Computed values

Formula  Symmetry  System  Functional  Isomer shift against InSb (Sb) [mm/s]  Quadrupole coupling (Sb) [mm/s]  Field gradient Vzz (Sb) [×10²¹ V/m²]  Field gradient's asymmetry (Sb)
Pd5CuSb  #123  121Sb Mössbauer spectroscopy  r2SCAN  1.59  3.02  -6.90  0.00
Ca4Hg3Sb  #139  121Sb Mössbauer spectroscopy  r2SCAN  0.62  1.80  -4.10  0.00
Y2CSb  #194  121Sb Mössbauer spectroscopy  r2SCAN  -0.36  14.25  -32.5  0.00
Rb4Np3SbTe8  #166  121Sb Mössbauer spectroscopy  r2SCAN+rVV10  -7.09  2.20  -5.02  0.03
PrZnSbO  #129  121Sb Mössbauer spectroscopy  r2SCAN  0.88  -1.42  3.23  0.00
La3Sb2As  #71  121Sb Mössbauer spectroscopy  r2SCAN+rVV10  1.02  0.24  -0.54  0.39
BaPdSb  #194  121Sb Mössbauer spectroscopy  r2SCAN+rVV10  1.30  8.16  -18.6  0.00
Sr2Rh3Sb4  Fmmm  121Sb Mössbauer spectrum  r2SCAN  -0.38  9.83  -22.4  0.20
SbP4O12  #4  121Sb Mössbauer spectroscopy  r2SCAN  -3.42  2.10  -4.79  0.79
TlCuSbBr6  #5  121Sb Mössbauer spectroscopy  r2SCAN+rVV10  -9.45  -2.50  5.71  0.03
Sr2Pd4Bi3Sb  P-4m2  121Sb Mössbauer spectrum  r2SCAN+rVV10  -0.25  5.75  -13.1  0.00
BaSb2F12  P-1  121Sb Mössbauer spectrum  r2SCAN+rVV10  9.85  -1.28  2.92  0.86